Computed values

When a two-dimensional crystal of monoclinic BaSbSe2F (space group P21/c) (1 layer thick) is calculated with r2SCAN+D3(BJ) (remark: doubtful), the hole mass (harmonic mean over directions) is 2.596 m_e. We ran PBEsol on orthorhombic KTlCu2Cl4 (space group I222) and found that its hole mass (harmonic mean over directions) is 1.585 m_e, its shear modulus (Hill average) is 6.10 GPa, its Young's modulus (Hill average) is 16.14 GPa, its Poisson's ratio (Hill average) is 0.322 and its longitudinal speed of sound in a polycrystal is 2.373 km/s. When tetragonal Bi2VSbO8 (space group I-4) is calculated with PBEsol+U, the hole mass (harmonic mean over directions) is 1.274 m_e. We ran r2SCAN+rVV10+SOC on Pb2Sn2Se2STe (space group Amm2) and found that its hole mass (harmonic mean over directions) is 0.155 m_e.